- BaBiCaCuO5 (space group P4mm, tetragonal), K-for-Ca substitution, 1 in 4: PBEsol density of states within about 0.4 eV of the Fermi level 0.203 states/eV per atom, spin polarisation near the Fermi level -2.85 %, largest spin moment on one atom 0.041 μB
- Hf2MoO6 (space group C2/m, monoclinic), vanadium-for-Hf substitution, 12.5% V: HISS net spin moment of the cell 9 μB, largest spin moment on one atom 1.713 μB